First-principles data

With r2SCAN+U, we obtain for CrVMoO<sub>7</sub>(010) (P-1) a surface energy of 0.37 J/m2.